Simulation summary

r²SCAN+rVV10 predicts that a free-standing Hf0.5Zr0.5O2 slab (parent phase: polar orthorhombic Pca21, orientation: (111), cation layers: 10) (polar axis c, Hf and Zr in alternate planes, with 4 H2O taken up on each face and 1 × (H⁺ taken off on the positive face and H⁺ added on the negative face) per 45 Å² cell) (remark: not checked against measurements) has a mean length of the bonds from OH to its 2 coordinating metal ions at the negative polar termination of 2.21 angstrom, a mean Bader charge on OH bonded to 2 cations at the negative polar face of -0.70 e, a mean Bader charge of H2O bound to no cations (at the polarization's negative face) of -0.02 e, an average M–H2O bond length for H2O attached to 1 metal center at the P− surface of 2.32 angstrom and a ⟨q_Bader⟩ for H2O coordinated by 1 cation on the negative polar face of 0.01 e.